{"compound": "Ir", "space_group": "Fm-3m", "system": "randomly placed Ru atoms on Ir sites, 25.0 per 100 lattice sites", "method": "PBEsol", "typical distance from Ru to the nearest Ru [Å]": 2.66, "typical distance from Ru to the nearest Ir [Å]": 2.67, "typical distance from Ir to the nearest Ir [Å]": 2.68}